PBEsol on HSE06 geometries run on amorphous HfO2 on amorphous InGaZn4O7, O vacancy (charge +2; 5.5 Å into the amorphous InGaZn4O7 from the interface; nearest its centre are Zn at 2.2 Å, In at 2.4 Å and O at 2.5 Å) in a stack (remark: atoms' shifts narrowly missed their lab check; one small model of the interface; includes a wider rearrangement of the stack) finished: defect-induced Zn 2p BE shift in the initial-state approximation (one atom, 2.2 Å from the defect center) = 0.92 eV, defect-induced In 3d BE shift in the initial-state approximation (one atom, 2.4 Å from the defect center) = 0.56 eV, defect-induced O 1s BE shift in the initial-state approximation (one atom, 2.5 Å from the defect center) = -0.43 eV, defect-induced Zn 2p BE shift in the initial-state approximation (one atom, 2.8 Å from the defect center) = 0.37 eV, defect-induced initial-state O 1s binding-energy shift for one atom 2.8 Å from the defect center (lower-valued of 2 site types at that distance) = 0.10 eV, defect-induced O 1s BE shift without final-state effects (one atom 2.8 Å from the defect center, higher signed value of the 2 site types there) = 0.49 eV
PBEsol on HSE06 geometries run on non-crystalline Al₂O₃ layer over a non-crystalline InGa₃Zn₂O₈ underlayer, W on Ga's site with added H (charge +4; 2.5 Å into the amorphous InGa3Zn2O8 from the interface; nearest its centre are O at 1.2 Å, H at 1.4 Å and W at 1.4 Å) in a stack (remark: atoms' shifts narrowly missed their lab check; one small model of the interface; includes a wider rearrangement of the stack; an unsure alignment; a lower structure may be missing) finished: defect-induced Zn 2p BE shift without final-state effects (one atom 3.7 Å from the defect center, higher signed value of the 2 site types there) = 0.79 eV, defect-induced Ga 2p BE shift in the initial-state approximation (one atom, 4.0 Å from the defect center) = 0.86 eV, defect-induced O 1s BE shift in the initial-state approximation (one atom, 4.3 Å from the defect center) = -0.40 eV, defect-induced Ga 2p BE shift in the initial-state approximation (one atom, 4.4 Å from the defect center) = 0.48 eV, defect-induced O 1s BE shift in the initial-state approximation (one atom, 4.5 Å from the defect center) = 0.64 eV
PBEsol on HSE06 geometries run on non-crystalline HfO₂ layer over a non-crystalline InGa₃Zn₂O₈ underlayer, O vacancy with added F (charge +1; 1.1 Å into the amorphous InGa3Zn2O8 from the interface; nearest its centre are F at 0.0 Å, Hf at 2.0 Å and O at 2.6 Å) in a stack (remark: atoms' shifts narrowly missed their lab check; one small model of the interface; includes a wider rearrangement of the stack) finished: defect-induced Zn 2p BE shift in the initial-state approximation (one atom, 3.4 Å from the defect center) = 0.57 eV, defect-induced initial-state Zn 2p binding-energy shift for one atom 3.5 Å from the defect center (lower-valued of 2 site types at that distance) = -0.07 eV, defect-induced Zn 2p BE shift without final-state effects (one atom 3.5 Å from the defect center, higher signed value of the 2 site types there) = 0.12 eV